Computed values

Within r²SCAN, the (110) surface of LiZrRhSn (F-43m) (6.8 Å film) is found to have a surface energy γ of 1.61 J/m^2.
Within MEAM (force field), tetragonal Ni8Cu (No. 139) is found to have a bulk modulus B_0 of 183 GPa.
A neutral magnesium vacancy defect (Vac_{Mg}) in rhombohedral ordered Mg0.25Cd0.75S0.5Se0.5 (No. 160) (32-atom cell) was studied in r²SCAN, where its average nearest-neighbor outward relaxation at the defect site equals 0.110 Å and its largest atomic shift in the host crystal equals 0.287 Å.
Within DFT-LDA, a neutral selenium-on-thallium antisite defect (Se_{Tl}) in rhombohedral LaTlSe2 (No. 166) (28-atom cell) is found to have a net spin magnetic moment per cell of 3 Bohr magnetons and a largest on-site spin moment of 1.921 Bohr magnetons.
monoclinic MgAg8Sn2 (No. 12) was studied in vdW-DF2 (remark: doubtful: it includes the strain energy of another functional's geometry), where its formation enthalpy equals 0.12 eV per atom.
Within r2SCAN+SOC, cubic Ba2Sr6Au (No. 225) is found to have an atomic volume of 53.7 Å³ per atom.
a (001)-oriented orthorhombic Sc5Rh6Ga surface (No. 71) (20.0 Å film) was studied in GGA-PBEsol, where its density of states within about 0.2 eV of the Fermi energy equals 0.482 states/eV per atom.
Within TASK, a 2D slab of rhombohedral AcFBrI (No. 160) (1 layer) (remark: doubtful) is found to have an E_vac − E_VBM of 7.11 eV.
Within optPBE-vdW, a (100)-oriented tetragonal InAu7Ge2 surface (No. 139) (8.7 Å film) (remark: doubtful: it includes the strain energy of another functional's geometry) is found to have a surface energy γ of 0.53 J/m^2.
trigonal Ga6As5N (No. 157) was studied in GGA-PBEsol, where its G_H equals 46.07 GPa, its VRH Young's modulus equals 115.9 GPa, its Γ-point frequency of the computational cell's topmost phonon branch equals 530.4 cm^-1, its enthalpy of mixing ΔH_mix from the P63mc end members GaN and GaAs equals 78.64 meV atom⁻¹, its VRH Poisson's ratio equals 0.258 and its H_V (empirical estimate) equals 6.957 GPa.
Within PET-OMAD-S+D3(BJ) (machine-learned potential), monoclinic ordered CdI1.25Br0.75 (No. 6) is found to have a formation enthalpy of -0.95 eV per atom.
Within MACE-MPA-0 (machine-learned potential), gallium incorporated on the nickel sublattice (Ga_{Ni}) in monoclinic Co2Pd3Ni (No. 8) (1 in 6) is found to have a ΔE_sub of -1.24 eV.
Within rev-vdW-DF2, MnNiS4 (C2/m) is found to have a lattice parameter a of 11.45 Å, a b of 3.349 Å, a unit-cell edge length c of 5.826 Å, a calculated density of 4.168 g cm⁻³, a mean nearest-neighbour distance of 2.281 Å and a β (conventional cell) of 120.4 °.
Within PET-MAD-S 1.6+D3(BJ) (machine-learned potential), a 2D slab of triclinic YPSe4 (No. 2) (1 layer) is found to have an energy of cleavage of 0.28 J/m^2.
Within AM05, a neutral tantalum vacancy defect (Vac_{Ta}) (site 3 of 3) in triclinic Ta3Mo (No. 2) (32-atom cell) is found to have a density of states within about 0.4 eV of the Fermi energy of 1.007 states/eV per atom.
Within GGA-PBEsol, Mo4Rh8CoNi3 (Cm) is found to have a net magnetization of 0.02 μB per atom.